r²SCAN+rVV10 predicts that bilayer CaB2Se6 has an interfacial normal stiffness of 106 GPa/nm, a shear-mode force constant per unit area of 14.7 GPa/nm and a z_min(upper-layer nuclei) − z_max(lower-layer nuclei) of 2.06 angstrom.
r²SCAN+rVV10 predicts that the CaHI homobilayer (remark: this method failed a lab check: normal stiffness) has an interfacial normal stiffness of 31.0 GPa/nm.